When holes in Cs2LiScCl6 (R-3m) is calculated with HSE06 + spin-orbit coupling, the S (600 K, doping 1e+18 cm⁻³) is 795 μV/K, the S (600 K, doping 1e+19 cm⁻³) is 597 μV/K, the S (600 K, doping 1e+20 cm⁻³) is 402 μV/K and the S (600 K, doping 1e+21 cm⁻³) is 223 μV/K.
We ran r²SCAN + spin-orbit coupling on n-type conduction in copper(I) tetracyanoborate (P-43m, no. 215) and found that its S (600 K, doping 1e+18 cm⁻³) is -856 μV/K, its S (600 K, doping 1e+19 cm⁻³) is -658 μV/K, its S (600 K, doping 1e+20 cm⁻³) is -460 μV/K and its S (600 K, doping 1e+21 cm⁻³) is -263 μV/K.
When hole-type charge carriers in gold(I) fluoride (P2_1/m, no. 11) is calculated with r²SCAN + spin-orbit coupling (remark: The undoped crystal's own electrons and holes change the coefficient by 10 μV/K or more up to 10²⁰ per cm³ at 300 K, up to 10²⁰ at 600 K and up to 10²⁰ at 900 K, and the second set's often at heavier doping and lower temperature too. Those values hang on the overlap, and on giving electrons and holes the same relaxation time. r2SCAN can close a real gap. HSE06 gives these bands a gap of 0.23 eV), the S (600 K, doping 1e+18 cm⁻³) is 15 μV/K, the S (600 K, doping 1e+19 cm⁻³) is 17 μV/K, the S (600 K, doping 1e+20 cm⁻³) is 36 μV/K and the S (600 K, doping 1e+21 cm⁻³) is 25 μV/K.
When holes in Mg2Ga2S5 (P-3m1) is calculated with r²SCAN + spin-orbit coupling, the S (600 K, doping 1e+18 cm⁻³) is 707 μV/K, the S (600 K, doping 1e+19 cm⁻³) is 509 μV/K, the S (600 K, doping 1e+20 cm⁻³) is 311 μV/K and the S (600 K, doping 1e+21 cm⁻³) is 114 μV/K.
When n-type conduction in IrLaBa3O6 (R-3c, no. 167) is calculated with r²SCAN + spin-orbit coupling, the S (600 K, doping 1e+18 cm⁻³) is -640 μV/K, the S (600 K, doping 1e+19 cm⁻³) is -442 μV/K, the S (600 K, doping 1e+20 cm⁻³) is -247 μV/K and the S (600 K, doping 1e+21 cm⁻³) is -78 μV/K.
When hole-type charge carriers in Sn2CaS3 (I4/mmm, no. 139) is calculated with r²SCAN + spin-orbit coupling (remark: The undoped crystal's own electrons and holes change the coefficient by 10 μV/K or more up to 10¹⁹ per cm³ at 600 K and up to 10¹⁹ at 900 K, and the second set's often at heavier doping and lower temperature too. Those values hang on the gap, and on giving electrons and holes the same relaxation time. r2SCAN usually makes a gap too narrow. HSE06 gives these bands a gap of 0.47 eV), the S (600 K, doping 1e+18 cm⁻³) is 182 μV/K, the S (600 K, doping 1e+19 cm⁻³) is 265 μV/K and the S (600 K, doping 1e+20 cm⁻³) is 119 μV/K.
We ran r²SCAN + spin-orbit coupling on n-type conduction in Ca5Si2N6 (C2/m, no. 12) and found that its S (600 K, doping 1e+18 cm⁻³) is -644 μV/K, its S (600 K, doping 1e+19 cm⁻³) is -446 μV/K, its S (600 K, doping 1e+20 cm⁻³) is -251 μV/K and its S (600 K, doping 1e+21 cm⁻³) is -87 μV/K.
We ran r²SCAN + spin-orbit coupling on hole-type charge carriers in molybdomenite (lead selenite) and found that its S (600 K, doping 1e+18 cm⁻³) is 687 μV/K, its S (600 K, doping 1e+19 cm⁻³) is 488 μV/K, its S (600 K, doping 1e+20 cm⁻³) is 292 μV/K and its S (600 K, doping 1e+21 cm⁻³) is 113 μV/K.
We ran r²SCAN + spin-orbit coupling on hole-type charge carriers in Cu3AsSe2S2 (Fmm2, no. 42) (remark: The undoped crystal's own electrons and holes change the coefficient by 10 μV/K or more up to 10²¹ per cm³ at 300 K, up to 10²¹ at 600 K and up to 10²¹ at 900 K, and the second set's often at heavier doping and lower temperature too. Those values hang on the overlap, and on giving electrons and holes the same relaxation time. r2SCAN can close a real gap) and found that its S (600 K, doping 1e+18 cm⁻³) is 44 μV/K, its S (600 K, doping 1e+19 cm⁻³) is 45 μV/K, its S (600 K, doping 1e+20 cm⁻³) is 49 μV/K and its S (600 K, doping 1e+21 cm⁻³) is 65 μV/K.
When n-type conduction in Ba2SiN2 (Cmce, no. 64) is calculated with r²SCAN + spin-orbit coupling (remark: The undoped crystal's own electrons and holes change the coefficient by 10 μV/K or more up to 10²⁰ per cm³ at 300 K, up to 10²⁰ at 600 K and up to 10²¹ at 900 K, and the second set's often at heavier doping and lower temperature too. Those values hang on the overlap, and on giving electrons and holes the same relaxation time. r2SCAN can close a real gap), the S (600 K, doping 1e+18 cm⁻³) is -5 μV/K, the S (600 K, doping 1e+19 cm⁻³) is -8 μV/K, the S (600 K, doping 1e+20 cm⁻³) is -34 μV/K and the S (600 K, doping 1e+21 cm⁻³) is -52 μV/K.
We ran r²SCAN + spin-orbit coupling on hole-type charge carriers in PbB2O3F2 (P31m, no. 157) and found that its S (600 K, doping 1e+18 cm⁻³) is 818 μV/K, its S (600 K, doping 1e+19 cm⁻³) is 620 μV/K, its S (600 K, doping 1e+20 cm⁻³) is 422 μV/K and its S (600 K, doping 1e+21 cm⁻³) is 226 μV/K.
We ran r²SCAN + spin-orbit coupling on n-type conduction in beta-magnesium pyrovanadate (remark: The electrons are so heavy that they may hop rather than move in bands, which the calculation assumes) and found that its S (600 K, doping 1e+18 cm⁻³) is -797 μV/K, its S (600 K, doping 1e+19 cm⁻³) is -598 μV/K, its S (600 K, doping 1e+20 cm⁻³) is -400 μV/K and its S (600 K, doping 1e+21 cm⁻³) is -203 μV/K.
When electrons in AgInTe2 (Pna21) is calculated with r²SCAN + spin-orbit coupling (remark: The undoped crystal's own electrons and holes change the coefficient by 10 μV/K or more up to 10¹⁸ per cm³ at 900 K, and the second set's often at heavier doping and lower temperature too. Those values hang on the gap, and on giving electrons and holes the same relaxation time. r2SCAN usually makes a gap too narrow. HSE06 gives these bands a gap of 0.85 eV), the S (600 K, doping 1e+18 cm⁻³) is -255 μV/K and the S (600 K, doping 1e+19 cm⁻³) is -106 μV/K.
When hole-type charge carriers in lanthanum calcium borate (C2, no. 5) is calculated with r²SCAN + spin-orbit coupling (remark: The holes are so heavy that they may hop rather than move in bands, which the calculation assumes), the S (600 K, doping 1e+18 cm⁻³) is 884 μV/K, the S (600 K, doping 1e+19 cm⁻³) is 686 μV/K, the S (600 K, doping 1e+20 cm⁻³) is 488 μV/K and the S (600 K, doping 1e+21 cm⁻³) is 292 μV/K.
When hole-type charge carriers in BeCdSe2 (I-42d, no. 122) is calculated with HSE06 + spin-orbit coupling, the S (600 K, doping 1e+18 cm⁻³) is 607 μV/K, the S (600 K, doping 1e+19 cm⁻³) is 411 μV/K, the S (600 K, doping 1e+20 cm⁻³) is 227 μV/K and the S (600 K, doping 1e+21 cm⁻³) is 92 μV/K.
We ran r²SCAN+U + spin-orbit coupling on electrons in NiO2 (R-3m) and found that its S (600 K, doping 1e+18 cm⁻³) is -736 μV/K, its S (600 K, doping 1e+19 cm⁻³) is -538 μV/K, its S (600 K, doping 1e+20 cm⁻³) is -341 μV/K and its S (600 K, doping 1e+21 cm⁻³) is -161 μV/K.
When n-type conduction in BiSb3Te3S3 (Cm, no. 8) is calculated with HSE06 + spin-orbit coupling, the S (600 K, doping 1e+18 cm⁻³) is -282 μV/K, the S (600 K, doping 1e+19 cm⁻³) is -195 μV/K and the S (600 K, doping 1e+20 cm⁻³) is -89 μV/K.
When electrons in β-HfMo2O8 (C2/c) is calculated with HSE06 + spin-orbit coupling, the S (600 K, doping 1e+18 cm⁻³) is -682 μV/K, the S (600 K, doping 1e+19 cm⁻³) is -484 μV/K, the S (600 K, doping 1e+20 cm⁻³) is -290 μV/K and the S (600 K, doping 1e+21 cm⁻³) is -126 μV/K.
When holes in Sn2TeSe6 (C2/m) is calculated with r²SCAN + spin-orbit coupling (remark: The undoped crystal's own electrons and holes change the coefficient by 10 μV/K or more up to 10¹⁹ per cm³ at 600 K and up to 10²⁰ at 900 K, and the second set's often at heavier doping and lower temperature too. Those values, of which some even have their sign reversed, hang on the gap, and on giving electrons and holes the same relaxation time. r2SCAN usually makes a gap too narrow. HSE06 gives these bands a gap of 0.58 eV), the S (600 K, doping 1e+18 cm⁻³) is -14 μV/K, the S (600 K, doping 1e+19 cm⁻³) is 296 μV/K, the S (600 K, doping 1e+20 cm⁻³) is 220 μV/K and the S (600 K, doping 1e+21 cm⁻³) is 64 μV/K.
We ran r²SCAN + spin-orbit coupling on electrons in Ca4P2O (I4/mmm) and found that its S (600 K, doping 1e+18 cm⁻³) is -466 μV/K, its S (600 K, doping 1e+19 cm⁻³) is -272 μV/K and its S (600 K, doping 1e+20 cm⁻³) is -108 μV/K.
We ran r²SCAN + spin-orbit coupling on n-type conduction in stannite-type CdCu2SiTe4 (remark: The undoped crystal's own electrons and holes change the coefficient by 10 μV/K or more up to 10¹⁹ per cm³ at 900 K, and the second set's often at heavier doping and lower temperature too. Those values hang on the gap, and on giving electrons and holes the same relaxation time. r2SCAN usually makes a gap too narrow. HSE06 gives these bands a gap of 1.10 eV) and found that its S (600 K, doping 1e+18 cm⁻³) is -475 μV/K, its S (600 K, doping 1e+19 cm⁻³) is -287 μV/K, its S (600 K, doping 1e+20 cm⁻³) is -121 μV/K and its S (600 K, doping 1e+21 cm⁻³) is -41 μV/K.
When n-type conduction in PtSrSi (P2_13, no. 198) is calculated with HSE06 + spin-orbit coupling, the S (600 K, doping 1e+18 cm⁻³) is 13 μV/K, the S (600 K, doping 1e+19 cm⁻³) is 13 μV/K, the S (600 K, doping 1e+20 cm⁻³) is 13 μV/K and the S (600 K, doping 1e+21 cm⁻³) is 12 μV/K.
We ran HSE06 + spin-orbit coupling on electrons in Ca3MoO6 (C2/m) and found that its S (600 K, doping 1e+18 cm⁻³) is -709 μV/K, its S (600 K, doping 1e+19 cm⁻³) is -511 μV/K, its S (600 K, doping 1e+20 cm⁻³) is -318 μV/K and its S (600 K, doping 1e+21 cm⁻³) is -152 μV/K.
We ran r²SCAN + spin-orbit coupling on n-type conduction in V2HoK3O8 (P-3m1, no. 164) and found that its S (600 K, doping 1e+18 cm⁻³) is -716 μV/K, its S (600 K, doping 1e+19 cm⁻³) is -518 μV/K, its S (600 K, doping 1e+20 cm⁻³) is -323 μV/K and its S (600 K, doping 1e+21 cm⁻³) is -147 μV/K.
When hole-type charge carriers in Cs2PoBr6 (Fm-3m, no. 225) is calculated with HSE06 + spin-orbit coupling, the S (600 K, doping 1e+18 cm⁻³) is 742 μV/K, the S (600 K, doping 1e+19 cm⁻³) is 544 μV/K, the S (600 K, doping 1e+20 cm⁻³) is 344 μV/K and the S (600 K, doping 1e+21 cm⁻³) is 138 μV/K.
We ran r²SCAN + spin-orbit coupling on electrons in cubic SrTiO3 (Pm-3m) and found that its S (600 K, doping 1e+18 cm⁻³) is -705 μV/K, its S (600 K, doping 1e+19 cm⁻³) is -507 μV/K, its S (600 K, doping 1e+20 cm⁻³) is -312 μV/K and its S (600 K, doping 1e+21 cm⁻³) is -136 μV/K.
We ran r²SCAN + spin-orbit coupling on hole-type charge carriers in B2 RuZr (remark: The undoped crystal's own electrons and holes change the coefficient by 10 μV/K or more up to 10²¹ per cm³ at 300 K, up to 10²¹ at 600 K and up to 10²¹ at 900 K, and the second set's often at heavier doping and lower temperature too. Those values hang on the overlap, and on giving electrons and holes the same relaxation time. HSE06 gives these bands no gap) and found that its S (600 K, doping 1e+18 cm⁻³) is 7 μV/K, its S (600 K, doping 1e+19 cm⁻³) is 7 μV/K, its S (600 K, doping 1e+20 cm⁻³) is 7 μV/K and its S (600 K, doping 1e+21 cm⁻³) is 8 μV/K.
When n-type conduction in Zn3Ag2F8 (C2/m, no. 12) is calculated with HSE06 + spin-orbit coupling, the S (600 K, doping 1e+18 cm⁻³) is -496 μV/K, the S (600 K, doping 1e+19 cm⁻³) is -300 μV/K and the S (600 K, doping 1e+20 cm⁻³) is -125 μV/K.
We ran r²SCAN + spin-orbit coupling on n-type conduction in HgCu2GeSe3S (Cm, no. 8) (remark: The undoped crystal's own electrons and holes change the coefficient by 10 μV/K or more up to 10¹⁸ per cm³ at 300 K, up to 10¹⁹ at 600 K and up to 10¹⁹ at 900 K, and the second set's often at heavier doping and lower temperature too. Those values hang on the gap, and on giving electrons and holes the same relaxation time. r2SCAN usually makes a gap too narrow. HSE06 gives these bands a gap of 0.58 eV) and found that its S (600 K, doping 1e+18 cm⁻³) is -70 μV/K, its S (600 K, doping 1e+19 cm⁻³) is -103 μV/K and its S (600 K, doping 1e+20 cm⁻³) is -97 μV/K.
We ran HSE06 + spin-orbit coupling on hole-type charge carriers in ZnCaSrAsP (Cmc2_1, no. 36) and found that its S (600 K, doping 1e+18 cm⁻³) is 546 μV/K, its S (600 K, doping 1e+19 cm⁻³) is 351 μV/K, its S (600 K, doping 1e+20 cm⁻³) is 176 μV/K and its S (600 K, doping 1e+21 cm⁻³) is 70 μV/K.
When n-type conduction in forsterite (magnesium orthosilicate) (Pnma, no. 62) is calculated with r²SCAN + spin-orbit coupling, the S (600 K, doping 1e+18 cm⁻³) is -474 μV/K, the S (600 K, doping 1e+19 cm⁻³) is -279 μV/K and the S (600 K, doping 1e+20 cm⁻³) is -111 μV/K.
When electrons in ThGeTe (I4/mmm) is calculated with HSE06 + spin-orbit coupling, the S (600 K, doping 1e+18 cm⁻³) is -10 μV/K, the S (600 K, doping 1e+19 cm⁻³) is -12 μV/K, the S (600 K, doping 1e+20 cm⁻³) is -26 μV/K and the S (600 K, doping 1e+21 cm⁻³) is -53 μV/K.